Calculations on Zr adatom on a free-standing 1H-MoSe2 monolayer with two neighbouring V_Se2 column vacancies, top and bottom Se missing in each with rev-vdW-DF2 on r²SCAN+rVV10 geometries (remark: the same calculation in r2SCAN+rVV10 missed its lab check; at its deepest site the atom has taken the place of one Mo, which it pushed off) yield an Eb at the lowest-energy site, relative to the free atom (positive = bound) of 6.99 eV and an energy relative to an adatom on the pristine sheet at its deepest site of -4.42 eV.
With RPBE on rescaled r²SCAN geometries, we obtain for the Cu-S pair (Cu on Al's site and S off-centre on a vacant Al site) in Al [Fm-3m] (108-site supercell, 3.11 Å apart, on lattice sites 2.82 Å apart, sharing no host neighbours, S beside 3 Al) (remark: the same calculation in r2SCAN missed its lab check on indium's pairs in Cu and Ag; may include binding to the vacancy beside S; may not be converged with the k-mesh) an E_bind (> 0 attractive, < 0 repulsive) of 0.028 eV.
Calculations on the H_i–S_Mo defect pair in molybdenum [Im-3m, no. 229] (108-site supercell, 2.95 Å apart, sharing no host neighbours, H beside 4 Mo) with RPBE on rescaled r²SCAN geometries (remark: not checked against measurements) yield an E_bind (> 0 attractive, < 0 repulsive) of 0.231 eV.
With r²SCAN, we obtain for Al on one Ru site paired with F displaced from the center of a second, vacant Ru site in ruthenium [P6_3/mmc, no. 194] (96-site supercell, 3.46 Å apart, on lattice sites 3.79 Å apart, sharing 2 host neighbours, F beside 3 Ru) (remark: this method missed its lab check on indium's pairs in Cu and Ag; may include binding to the vacancy beside F; the interaction reaches far, so further shells and periodic images may matter) an E_bind (> 0 attractive, < 0 repulsive) of -0.043 eV.
Calculations on single Li atom on suspended monolayer h-BN with a B monovacancy, 4% biaxial tension applied with HSE06+rVV10 on r²SCAN+rVV10 geometries (remark: the same calculation in r2SCAN+rVV10 missed its lab check) yield an Eb at the lowest-energy site, relative to the free atom (positive = bound) of 4.84 eV, a saddle-point energy for passing through, measured from the free-atom limit of -3.90 eV, an energy relative to an adatom on the pristine sheet at its deepest site of -4.69 eV and a saddle-point energy for permeation through the sheet, relative to an adatom on the pristine sheet of -3.76 eV.
With RPBE-D3(0) on r²SCAN+rVV10 geometries, we obtain for one H atom on free-standing monolayer 1H-WS2 with two S vacancies, one in each face and as close as they can be (remark: barely checked against measurements) an Eb (most stable site, vs. free atom, positive when bound) of 2.37 eV, an energy relative to ½ H2, at its deepest site of -0.09 eV and a deepest-site energy referenced to an adatom on the defect-free sheet of -1.92 eV.
Calculations on the C-O pair (both atoms off-center substitutionals on Ni sites) in nickel monoaluminide [Pm-3m, no. 221] (CsCl type structure, 108-site supercell, 2.76 Å apart, on lattice sites 2.86 Å apart, sharing 2 host neighbours, C beside 1 Ni and 4 Al, O beside 4 Al and 1 Ni) with RPBE on rescaled r²SCAN geometries (remark: not checked against measurements; the lone C has another site of nearly the same energy; may include binding to the vacancies beside the guests) yield an E_bind (> 0 attractive, < 0 repulsive) of 0.368 eV.
With r²SCAN, we obtain for the substitutional Ru-Ti pair (both on Cu sites) in copper [Fm-3m, no. 225] (108-site supercell, 4.40 Å apart, on lattice sites 4.37 Å apart, sharing 2 host neighbours) (remark: this method missed its lab check on indium's pairs in Cu and Ag; the interaction reaches far, so further shells and periodic images may matter) an E_bind (> 0 attractive, < 0 repulsive) of 0.091 eV.